DFT results

Formula	Case	Theory	Remark	Result
clean TiN(100)	dicarbonyl(cyclopentadienyl)(ethyl)ruthenium adsorbed, lateral cell area: 1.16 nm²	r²SCAN+rVV10	-	μ_cell(after adsorption) − μ_cell(before adsorption), positive for the positive end outward -0.12 e Å; adsorption-induced work function change 0.16 eV; zero-point energy correction to the adsorption energy -0.04 eV; adsorption entropy from harmonic vibrational frequencies at 250 °C and 1 bar -221 J/(mol K)
θ-TaN(0001) (full NH layer at the lattice positions of the next N)	MoO2Cl2 adsorbed, lateral cell area: 0.89 nm²	r²SCAN+rVV10	crowded by its periodic images; the adsorbed molecule is an ion	μ_cell(after adsorption) − μ_cell(before adsorption), positive for the positive end outward -0.92 e Å; adsorption-induced work function change 1.89 eV; zero-point energy correction to the adsorption energy -0.01 eV; adsorption entropy from harmonic vibrational frequencies at 250 °C and 1 bar -153 J/(mol K)
hydroxylated m-ZrO₂(1̄11) at a bridging OH density of 4.5 per nm², functionalised by O-H* + MoO₂Br₂ → O-MoO₂Br* + HBr	H2 adsorbed, lateral cell area: 1.33 nm²	r²SCAN+rVV10	-	μ_cell(after adsorption) − μ_cell(before adsorption), positive for the positive end outward 0.03 e Å; zero-point energy correction to the adsorption energy 0.09 eV; adsorption entropy from harmonic vibrational frequencies at 250 °C and 1 bar -93 J/(mol K)
amorphous SiO2 with 4.1 OH per nm²	bis(1-dimethylamino-2-propoxo)nickel adsorbed, 1.45 nm² cell	r²SCAN+rVV10	one patch of a glass that a learned potential made; the slab has a lower form	μ_cell(after adsorption) − μ_cell(before adsorption), positive for the positive end outward 1.05 e Å; zero-point energy correction to the adsorption energy 0.01 eV; adsorption entropy from harmonic vibrational frequencies at 250 °C and 1 bar -213 J/(mol K)
amorphous Al₂O₃ surface with an OH density of 7.2 nm⁻²	H2 adsorbed on a full inhibitor layer of butyl(dimethylamino)dimethylsilane (bound by SiMe2(nBu)(NMe2) + H* → SiC6H15* + C2H7N; 2.7 per nm²), lateral cell area: 1.11 nm²	r²SCAN+rVV10	one patch of a glass that a learned potential made; the slab has a lower form	μ_cell(after adsorption) − μ_cell(before adsorption), positive for the positive end outward 0.03 e Å; zero-point energy correction to the adsorption energy 0.10 eV; adsorption entropy from harmonic vibrational frequencies at 250 °C and 1 bar -99 J/(mol K)
Co(0001) (clean surface)	Mo(CO)6 adsorbed, lateral cell area: 0.84 nm²	r²SCAN+rVV10	a lower, reacted state exists	μ_cell(after adsorption) − μ_cell(before adsorption), positive for the positive end outward -0.05 e Å; adsorption-induced work function change 0.11 eV; zero-point energy correction to the adsorption energy -0.08 eV
bare Ru(0001)	tris(acetylacetonato)rhodium adsorbed, 1.57 nm² cell	r²SCAN+rVV10	crowded by its periodic images; the adsorbed molecule has a nearly broken bond	μ_cell(after adsorption) − μ_cell(before adsorption), positive for the positive end outward 1.41 e Å; adsorption-induced work function change -1.66 eV; zero-point energy correction to the adsorption energy -0.21 eV; adsorption entropy from harmonic vibrational frequencies at 250 °C and 1 bar -282 J/(mol K)
H-terminated Si(110) (one H per top-layer Si atom)	tricarbonyl(2,3-dimethylbutadiene)ruthenium adsorbed, lateral cell area: 1.25 nm²	r²SCAN+rVV10	-	μ_cell(after adsorption) − μ_cell(before adsorption), positive for the positive end outward 0.01 e Å; zero-point energy correction to the adsorption energy 0.01 eV; adsorption entropy from harmonic vibrational frequencies at 250 °C and 1 bar -187 J/(mol K)
amorphous MoO3 with 4.1 OH per nm² (a model of molybdenum's native oxide), carrying the product of Ru(PhEt)(Et-chd) → Ru(PhEt)* + Et-chd	H2 adsorbed, 1.46 nm² cell	r²SCAN+rVV10	a structure isn't fully relaxed; includes a rearrangement of the surface; its electronic state is in doubt; one patch of a glass that a learned potential made; the precursor's own reaction is doubtful	μ_cell(after adsorption) − μ_cell(before adsorption), positive for the positive end outward -0.20 e Å; zero-point energy correction to the adsorption energy 0.19 eV; adsorption entropy from harmonic vibrational frequencies at 250 °C and 1 bar -135 J/(mol K)
AlN(0001), with NH2 on three in four of the top Al atoms and NH3 on the rest, carrying the product of N-H* + MoCp2H2 → N-MoH2(C5H5)* + CpH	H2 adsorbed, 1.00 nm² cell	r²SCAN+rVV10	the polar slab has an unscreened field; the precursor's own reaction is doubtful	μ_cell(after adsorption) − μ_cell(before adsorption), positive for the positive end outward 0.00 e Å; zero-point energy correction to the adsorption energy 0.06 eV; adsorption entropy from harmonic vibrational frequencies at 250 °C and 1 bar -76 J/(mol K)
native oxide of Co metal (wurtzite CoO(0001) model, 5.7 bridging OH groups per nm²)	Mo(C6H6)2 adsorbed, lateral cell area: 1.40 nm²	r²SCAN+rVV10	-	μ_cell(after adsorption) − μ_cell(before adsorption), positive for the positive end outward 0.51 e Å; zero-point energy correction to the adsorption energy 0.02 eV; adsorption entropy from harmonic vibrational frequencies at 250 °C and 1 bar -165 J/(mol K)
Cu₂O(100), 5.6 bridging OH per nm², as native-oxide model for Cu, with O-MoO₂Br* from MoO₂Br₂ + O-H* → O-MoO₂Br* + HBr	H2 adsorbed, lateral cell area: 1.43 nm²	r²SCAN+rVV10	-	μ_cell(after adsorption) − μ_cell(before adsorption), positive for the positive end outward 0.10 e Å; zero-point energy correction to the adsorption energy 0.05 eV; adsorption entropy from harmonic vibrational frequencies at 250 °C and 1 bar -65 J/(mol K)
amorphous HfO2 with 6.7 OH per nm²	H2O adsorbed on a full inhibitor layer of 1,2,4-triazole (bound by triazole + OH* → C2H2N3* + H2O; 4.2 per nm²), 1.19 nm² cell	r²SCAN+rVV10	one patch of a glass that a learned potential made	μ_cell(after adsorption) − μ_cell(before adsorption), positive for the positive end outward 0.00 e Å; zero-point energy correction to the adsorption energy 0.11 eV
amorphous Si3N4 with 4.3 NH2 and 4.3 NH per nm², carrying the product of N-H* + Ru(EtCp)(NC4H4) → N-Ru(EtCp)* + pyrrole	H2 adsorbed, lateral cell area: 1.16 nm²	r²SCAN+rVV10	one patch of a glass that a learned potential made; the precursor's own reaction is doubtful; the slab has a lower form	μ_cell(after adsorption) − μ_cell(before adsorption), positive for the positive end outward 0.00 e Å; zero-point energy correction to the adsorption energy 0.06 eV; adsorption entropy from harmonic vibrational frequencies at 250 °C and 1 bar -75 J/(mol K)
Cu(111) (clean surface)	tris(tert-butoxy)(hydroxy)silane adsorbed, lateral cell area: 1.48 nm²	r²SCAN+rVV10	-	μ_cell(after adsorption) − μ_cell(before adsorption), positive for the positive end outward 0.86 e Å; adsorption-induced work function change -1.05 eV; zero-point energy correction to the adsorption energy -0.04 eV; adsorption entropy from harmonic vibrational frequencies at 250 °C and 1 bar -199 J/(mol K)
hydroxylated rutile SnO₂(110), with 4.7 terminal OH and 4.7 bridging OH per nm²	MoF6 adsorbed, lateral cell area: 1.29 nm²	r²SCAN+rVV10	includes a surface proton's move; sensitive to the slab's thickness	μ_cell(after adsorption) − μ_cell(before adsorption), positive for the positive end outward -0.96 e Å; zero-point energy correction to the adsorption energy 0.01 eV; adsorption entropy from harmonic vibrational frequencies at 250 °C and 1 bar -182 J/(mol K)
amorphous WO3 with 4.1 OH per nm² (a model of tungsten's native oxide), carrying the product of O-H* + Ru(cymene)(chd) → O-Ru(chd)(cymene·H)*	H2 adsorbed, lateral cell area: 1.46 nm²	r²SCAN+rVV10	one patch of a glass that a learned potential made	μ_cell(after adsorption) − μ_cell(before adsorption), positive for the positive end outward -0.02 e Å; zero-point energy correction to the adsorption energy 0.04 eV; adsorption entropy from harmonic vibrational frequencies at 250 °C and 1 bar -58 J/(mol K)
W(110)-(2×1)-O (0.5 ML, threefold hollow sites)	Mo(CO)6 adsorbed, lateral cell area: 1.13 nm²	r²SCAN+rVV10	a bond of the adsorbed molecule is much longer than in the gas	μ_cell(after adsorption) − μ_cell(before adsorption), positive for the positive end outward -0.25 e Å; adsorption-induced work function change 0.36 eV; zero-point energy correction to the adsorption energy -0.01 eV; adsorption entropy from harmonic vibrational frequencies at 250 °C and 1 bar -209 J/(mol K)
Mo(110) (clean surface)	H2 adsorbed on a full inhibitor layer of trimethoxy(phenyl)silane (bound by SiPh(OMe)3 → SiC9H13O3* + ½ H2; 1.3 per nm²), lateral cell area: 1.54 nm²	r²SCAN+rVV10	-	μ_cell(after adsorption) − μ_cell(before adsorption), positive for the positive end outward 0.04 e Å; adsorption-induced work function change -0.06 eV; zero-point energy correction to the adsorption energy 0.08 eV; adsorption entropy from harmonic vibrational frequencies at 250 °C and 1 bar -107 J/(mol K)
O-Mo(NMe2)3* on amorphous TiO₂ (4.1 OH nm⁻²) formed from Mo(NMe2)4 and O-H* by HNMe2 elimination	H2 adsorbed, lateral cell area: 1.46 nm²	r²SCAN+rVV10	one patch of a glass that a learned potential made; the precursor's own reaction is doubtful	μ_cell(after adsorption) − μ_cell(before adsorption), positive for the positive end outward -0.01 e Å; zero-point energy correction to the adsorption energy 0.04 eV; adsorption entropy from harmonic vibrational frequencies at 250 °C and 1 bar -66 J/(mol K)
Pt(111) (clean surface)	H2O adsorbed on a full inhibitor layer of acetylacetone (enol) (bound by Hacac → C5H7O2* + ½ H2; 2.4 per nm²), lateral cell area: 1.67 nm²	r²SCAN+rVV10	-	μ_cell(after adsorption) − μ_cell(before adsorption), positive for the positive end outward -0.08 e Å; adsorption-induced work function change 0.08 eV; zero-point energy correction to the adsorption energy 0.07 eV; adsorption entropy from harmonic vibrational frequencies at 250 °C and 1 bar -133 J/(mol K)
amorphous-like RuO₂ layer on Ru(0001) with 3.8 surface OH per nm² (modelling Ru's native oxide)	bis(cyclopentadienyl)dimethylhafnium adsorbed, lateral cell area: 1.57 nm²	r²SCAN+rVV10	a lower, reacted state exists; one patch of a glass that a learned potential made	μ_cell(after adsorption) − μ_cell(before adsorption), positive for the positive end outward 1.14 e Å; adsorption-induced work function change -1.30 eV; zero-point energy correction to the adsorption energy 0.11 eV
bare β-Mo2N(001)	(dimethylamino)trimethylsilane adsorbed, lateral cell area: 1.44 nm²	r²SCAN+rVV10	r2SCAN+rVV10's magnetism here may be an artefact; the slab has a lower form	μ_cell(after adsorption) − μ_cell(before adsorption), positive for the positive end outward 0.70 e Å; adsorption-induced work function change -0.87 eV; zero-point energy correction to the adsorption energy 0.03 eV; adsorption entropy from harmonic vibrational frequencies at 250 °C and 1 bar -222 J/(mol K)
clean (001) surface of C54-type TiSi₂	(1-ethyl-1,4-cyclohexadiene)(ethylbenzene)ruthenium adsorbed, lateral cell area: 1.57 nm²	r²SCAN+rVV10	the adsorbed molecule has a nearly broken bond; the slab has a lower form	μ_cell(after adsorption) − μ_cell(before adsorption), positive for the positive end outward 0.38 e Å; adsorption-induced work function change -0.46 eV; zero-point energy correction to the adsorption energy -0.03 eV; adsorption entropy from harmonic vibrational frequencies at 250 °C and 1 bar -192 J/(mol K)